Computed values

Al2GaScN4 [No. 156], -0.5% uniaxial strain along [0001]; MACE-MPA-0 (machine-learned potential); strain energy per atom 0.200 meV atom⁻¹; uniaxial normal stress (compression negative) -1.074 GPa
ZrTe [P-6m2], -1.5% uniaxial strain along [11-20]; hybrid DFT (HSE06); strain energy per atom 1.705 meV atom⁻¹; uniaxial normal stress (compression negative) -1.645 GPa
chalcopyrite GaCuSe2 [No. 122], -0.8% uniaxial strain along [100]; r2SCAN+D3(BJ)-ATM; strain energy per atom 0.238 meV atom⁻¹; uniaxial normal stress (compression negative) -0.439 GPa
Al2Cu2S3Te [No. 5], +1.5% biaxial strain in the (100) plane; DFT (LDA); strain energy per atom 2.423 meV atom⁻¹; direction-averaged in-plane stress σip (positive for tension) 1.295 GPa
Lu2Ac2Te5S [No. 8], -2.4% biaxial strain in the (010) plane; PET-MAD-S 1.6 (machine-learned potential); strain energy per atom 12.42 meV atom⁻¹; direction-averaged in-plane stress σip (positive for tension) -2.576 GPa
CaSrO2 [No. 141], -3% uniaxial strain along [110]; r2SCAN+D3(BJ)-ATM; strain energy per atom 7.356 meV atom⁻¹; uniaxial normal stress (compression negative) -5.146 GPa
InAl4SbAs4 [R3m], -0.5% biaxial strain in the (11-20) plane; PET-OMAD-S (machine-learned potential); strain energy per atom 0.505 meV atom⁻¹; direction-averaged in-plane stress σip (positive for tension) -0.621 GPa
A15 AuTa3, -0.5% uniaxial strain along [001]; EAM (force field); strain energy per atom 0.324 meV atom⁻¹; uniaxial normal stress (compression negative) -1.098 GPa
AcSCl [No. 216], +1% biaxial strain in the (111) plane, other dimensions held; BEEF-vdW; strain energy per atom 1.920 meV atom⁻¹; direction-averaged in-plane stress σip (positive for tension) 1.123 GPa
ZnAuCsSe2 [No. 67], +1.12% shear strain between [001] and [100]; MACE-MPA-0 (machine-learned potential); strain energy per atom 0.129 meV atom⁻¹; shear stress τ 0.117 GPa
Co2C [No. 58], -2.25% biaxial strain in the (001) plane, other dimensions held; PET-OMat-S (machine-learned potential); strain energy per atom 17.36 meV atom⁻¹; direction-averaged in-plane stress σip (positive for tension) -14.41 GPa
AlSr2O3H [No. 107], -1.5% biaxial strain in the (110) plane; SevenNet-0 (machine-learned potential); strain energy per atom 3.707 meV atom⁻¹; direction-averaged in-plane stress σip (positive for tension) -3.034 GPa
tetragonal NbLaO4, -0.8% biaxial strain in the (001) plane; DFT (r2SCAN); strain energy per atom 1.439 meV atom⁻¹; direction-averaged in-plane stress σip (positive for tension) -2.064 GPa
SnLi2K2Te4 [No. 42], +3.6% biaxial strain in the (001) plane, other dimensions held; DFT (r2SCAN); strain energy per atom 10.80 meV atom⁻¹; direction-averaged in-plane stress σip (positive for tension) 1.370 GPa
Sc2SiGeSe6 [No. 146], -4.5% biaxial strain in the (0001) plane, other dimensions held; r2SCAN+D3(BJ); strain energy per atom 43.58 meV atom⁻¹; direction-averaged in-plane stress σip (positive for tension) -6.945 GPa
chalcopyrite CdSiAs2, +1.5% shear strain between [110] and [001]; r2SCAN+rVV10; strain energy per atom 0.791 meV atom⁻¹; shear stress τ 0.712 GPa